r²SCAN+rVV10 run on CF2 adsorbed on bare Nb(110), coverage 0.81 per nm², intact (remark: at best metastable, as a reacted form is lower in r2SCAN+rVV10) finished: surface distortion energy = 0.18 eV, E(adsorbate in adsorbed geometry) − E(relaxed free adsorbate) = 0.53 eV, interaction energy of the deformed adsorbate and surface = -3.48 eV, ΔEc,nl on adsorption (nonlocal dispersion term) = -0.21 eV, ΔZPVE upon adsorption = 0.01 eV, maximum harmonic frequency of the adsorbate = 821 1/cm
HSE06 on r²SCAN geometries run on amorphous 1:1:4 indium-gallium-zinc oxide, O atom (bonded to 2 Ga and 2 Zn at 1.84 to 2.25 Å), undefected host, quenched structure no. 6 (remark: such values missed their lab check; a learned potential made the glass) finished: oxygen-17 quadrupolar coupling C_Q = -3.99 MHz
HSE run on oxygen vacancy near the interface between Al2O3 and In-terminated InAs(001), 1.1 Å into the amorphous Al2O3 from interface 2, the lower cation-terminated (001) face of InAs against Al2O3, at a site bonded to 2 Al + 1 In, Fermi level at the VBM of InAs, against O2 molecules (remark: one site in one model; not converged with the cell's size; a lower structure may be missing; not checked against measurements) finished: E_form(q = +2) = 2.90 eV
DFT-LDA run on polar orthorhombic (Pca21) HfO2 with Sc on 6.25% of the cation sites and V on 6.25% of the cation sites, stress-free, one quasi-random Hf28Sc2V2O64 cell, single domain, axis 1 the long one and 3 along the polarization as counted from fluorite (remark: not checked against measurements) finished: elastic stiffness coefficient c11 (Voigt notation) = 368 GPa, elastic stiffness coefficient c22 (Voigt notation) = 394 GPa, elastic stiffness coefficient c33 (Voigt notation) = 382 GPa, elastic stiffness coefficient c23 (Voigt notation) = 128 GPa, elastic stiffness coefficient c13 (Voigt notation) = 107 GPa, elastic stiffness coefficient c12 (Voigt notation) = 142 GPa
r²SCAN+rVV10 run on diamond(111) with 1 ML of H (one on each surface C atom), band of the C-H stretch of CH bonded to three C (16 modes per cell), 0.9 nm² supercell finished: ω_harm (intensity-weighted mean) = 2949 1/cm, 0→1 transition wavenumber (Morse oscillator estimate) = 2813 1/cm, harmonic vibrational frequency upon H-to-D isotopic substitution = 2168 1/cm
HSE06 on r²SCAN+rVV10 geometries run on layered hexagonal phase of GaN containing calcium at 8.33% and hafnium at 8.33% of the cation sites, constrained to stay flat, epitaxially strained to the (0001) plane of the wurtzite phase at -2% biaxial strain, single Ga40Ca4Hf4N48 SQS (remark: this method missed its lab check) finished: computed energy gap (counting any defect levels) = 2.8 eV
HSE06 on r²SCAN geometries run on amorphous In-Ga-Zn oxide (In:Ga:Zn = 1:3:6), Zn atom (bonded to 4 O; 2.86 Å from the defect) at an O vacancy (charge +2; the missing O was bonded to 1 In and 3 Zn; nearest metals Zn at 2.0 Å, Zn at 2.0 Å, In at 2.4 Å, Zn at 2.5 Å and Zn at 2.9 Å) (remark: such values missed their lab check; a learned potential made the glass) finished: C_Q (e²qQ/h) of ⁶⁷Zn = -32.6 MHz
r²SCAN on HSE06 geometries run on α-alumina, Ca(Al)–Ge(Al) pair, charge -1, spin 1/2, about C3 symmetry, nucleus: Al with 6 O at 1.84 to 1.99 Å, 3.51 Å from the atom with the most spin, mean of 3 alike (remark: this charge is never the stable one) finished: aluminum-27 nuclear quadrupole coupling eQV_zz/h = 2.80 MHz, Voronoi spin population of the atom = 0.003 electrons
r²SCAN+rVV10 run on α-AlF3, (11-20) surface, ligand transfer F* + AlCl(CH3)2 → CH3* + AlFCl(CH3), which hands CH3 to a top Al atom (originally bonded to 5 F), surface unit cell of 1.39 nm² (remark: not checked against measurements) finished: energy of adsorption before the reaction step (negative if bound) = -2.40 eV, net reaction energy including product desorption, relative to the separated reactants = -0.14 eV, reaction energy before product desorption, relative to the separated reactants = -2.60 eV, energy of the desorbed gaseous product relative to its adsorbed state = 2.47 eV
RPBE at r²SCAN's lattice run on 4H-silicon carbide (#186), Si(C)–V(C) pair, 4H polytype, charge +1, C1 symmetry, local vibrational mode: the 2nd highest of 2, in a phonon gap (remark: its lab check passed, but had no case like this) finished: harmonic vibrational frequency = 634 1/cm
r²SCAN+rVV10 run on β-Si3N4(0001) with 6.0 NH2 and 6.0 NH per nm², band of the C-C stretch of CH bonded to two C (mixed with the bend of CH bonded to two C; the 2nd highest in wavenumber of 3 such; one mode per cell) at the reacting site after the step N-H* + SiPh(OMe)3 → N-SiPh(OMe)2* + MeOH, 1.5 nm² cell (remark: such values missed their lab check in r2SCAN+rVV10; the product may have lower forms) finished: harmonic frequency = 1323 1/cm
GGA-PBEsol run on In_3 cluster adsorbed on Rh(111), most stable flat-lying geometry finished: closest In···In contact within the cluster = 3.13 Å, distance to the nearest surface Rh atom = 2.62 Å, Bader net charge on the supported cluster (positive = electron-deficient) = 1.10 e, total Hirshfeld spin moment of the cluster = 0.0 Bohr magnetons, E_adh (vs. isolated cluster at its as-adsorbed geometry, positive if bound) = 8.09 eV